Calculated properties

An O atom (bonded to 1 In and 2 Ga; 2.43 Å from the defect) at an O vacancy holding two H (charge +2; as one H on metal and a hydroxyl; the missing O was bonded to 3 Ga; nearest metals Ga at 1.8 Å, Ga at 2.3 Å, Ga at 2.7 Å, Ga at 3.0 Å and Ga at 3.0 Å) in amorphous In-Ga oxide (In:Ga = 1:2) was studied in HSE06 on r2SCAN geometries (remark: such values missed their lab check; a learned potential made the glass), where its ¹⁷O C_Q equals 6.15 MHz. Within LAK on r2SCAN geometries, an O atom (bonded to 2 In and 1 Ga; 2.98 Å from the defect) at an O vacancy (charge 0; the missing O was bonded to 1 In and 2 Ga; nearest metals Ga at 1.3 Å, Ga at 1.4 Å, In at 2.6 Å, Ga at 3.3 Å and In at 3.7 Å) in a-InGaO (In:Ga = 1:5) (remark: such values missed their lab check; a learned potential made the glass) is found to have a ¹⁷O C_Q of 4.47 MHz.